Calculated properties

| formula | space group | system | theory | result | experiment |
|---|---|---|---|---|---|
| MoBeB | No. 187 | - | isotropic Eliashberg theory in PBEsol | superconducting critical temperature Tc from the isotropic Eliashberg equations 0.0 K | - |
| Sr2CaMgSn2 | No. 115 | start: r²SCAN | GW (G₀W₀@r²SCAN) | calculated VBM–CBM gap 0.73 eV | - |
| Na3F2 | No. 164 | - | PBE | total magnetic moment per atom 0.00 μB/atom | - |
| Ca2MnAs2 | No. 36 | - | r2SCAN | electron band mass 0.57 m_0 | - |
| La2RuIn | P4/mmm | - | PBE | E_f -0.31 eV atom⁻¹ | - |
| CsMnTe2 | I-4m2 | - | r²SCAN, from the Fermi surface | mean plasma energy ħω_p 1.96 eV | - |
| Mg2P2Se6 | No. 148 | - | r²SCAN+rVV10 | total magnetic moment per atom 0.00 μB/atom | - |
| Ti5SiSb2 | No. 140 | - | r²SCAN, from the Fermi surface | mean plasma energy ħω_p 2.48 eV | - |
| Zr2CN | No. 166 | - | r²SCAN+rVV10 | E_f -1.58 eV atom⁻¹ | - |
| La3O3(BO3) | No. 36 | - | r²SCAN, of the electrons alone, at long wavelengths | n 1.976; birefringence magnitude 0.129 | La3O3(BO3) (phase not stated): refractive index 1.948 (at 589 nm, middle principal value) |
| Nb2WO7F | Cmmm | - | r²SCAN+rVV10 | E_f -2.77 eV atom⁻¹ | - |
| NaReN2 | R3m | - | HSE06 | calculated VBM–CBM gap 0.79 eV | - |
| CaMgSb | No. 139 | - | r²SCAN+rVV10 | V/N 26.4 Å3/atom | - |
| Lu3Ir2Si3 | No. 63 | - | r²SCAN+rVV10 | largest plasma energy ħω_p along any direction 2.80 eV; plasma frequency anisotropy (ωp,max − ωp,min) 1.16 eV | - |
| CsBaBi | No. 194 | - | HSE06 | calculated smallest direct band-gap energy Eg,dir 0.93 eV | - |
| K2MgPdF6 | No. 12 | - | rev-vdW-DF2 | V/N 15.3 Å3/atom | - |
| VAs | No. 63 | - | r2SCAN | mass density 6.38 g/cc; energy above the convex hull of competing phases -101 meV/atom; cohesion energy 4.43 eV atom⁻¹; Fermi-level density of states 0.29 per eV per atom | VAs (Pnma): density 6.28 g/cm³ |
| Li6CuSi2 | No. 156 | - | r2SCAN | E_f -0.27 eV atom⁻¹ | - |
| GaAsO4 | No. 82 | - | a calculation of effective masses (r²SCAN on HSE06's structure, without spin-orbit coupling) | effective hole mass mh* along the direction of smallest mass 8.85 m_0; highest hole effective mass in any crystal direction 10.01 m_0; energy separation between the highest and second-highest valence bands at the VBM k-point 0.24 eV; smallest r2SCAN-calculated vertical energy difference between the electron band and the next band near the CB edge 4.45 eV; minimum energy spacing between the highest and second-highest valence bands near the band edge 0.00 eV | - |
| Sc2(CN2)3 | P6322 | - | r2SCAN | ion-clamped dielectric constant 4.33; min. optical phonon freq. (Γ point) 74 1/cm; highest phonon frequency at Γ with the non-analytical term correction 2274 1/cm | - |
| BaPbHf2S6 | No. 31 | - | an optimally tuned hybrid (PBE-based, with a spin-orbit correction) | calculated direct–fundamental bandgap difference (optimally tuned hybrid functional) 0.15 eV | - |
| KZnSn | No. 194 | - | r²SCAN+rVV10 | mass density 3.91 g/cc; energy above the convex hull of competing phases 166 meV/atom; cohesion energy 2.13 eV atom⁻¹; Fermi-level density of states 0.44 per eV per atom | - |
| MoOBr4 | No. 79 | - | r²SCAN+D4 | V/N 26.6 Å3/atom | - |
| Ba(SeH)2 | P-1 | - | r²SCAN+rVV10 | V/N 25.5 Å3/atom | - |